Crystal  Space group  System  Theory  Result
AlOCl  Pmmn  sheet, 1 layer  PBE+D3  CBM depth below vacuum 2.00 eV
SrCa4La3  Im-3m  -  PET-OMAD-S (machine-learned potential)  volume 39.0 Å^3/atom
ZrHf₃O₈(100) slab  Cmmm  6.8 Å slab  DFT (PBEsol)  calculated smallest valence-to-conduction band gap at the same k-point 3.959 eV
beta-Ga₂Se₃(010) slab  Cc  5.8 Å slab  HSE06@PBE  ionization potential (IP) 6.10 eV